DFT results

Formula, Case, Functional, Remark, Result
α-cristobalite SiO2(101) with 4.9 single silanols per nm², "C atom (in C5H13O2Si; bonded to 2 H, C and Si) of the adsorbed product of the step O-H* + Si(nPr)(OMe)3 → O-Si(nPr)(OMe)2* + MeOH, coverage 0.61 per nm²", r2SCAN+rVV10, the product may have lower forms, C–H bond length 1.10 angstrom; C–C bond length 1.54 angstrom; C–Si bond length 1.86 angstrom; height above the topmost non-hydrogen atom of the adsorbate-free surface 2.3 angstrom
clean Mo(110), "C atom (bonded to 3 H and S) of intact adsorbed MeSO3H, surface coverage 0.89 nm⁻²", r2SCAN+rVV10, "at best metastable, as a reacted form is lower", C–H bond length 1.09 angstrom; C–S bond length 1.75 angstrom; height above the topmost non-hydrogen atom of the adsorbate-free surface 4.7 angstrom